intermetallic Pd2AuAl in P4/mbm, #127 by r2SCAN meta-GGA -> net magnetic moment 0.00 μB/atom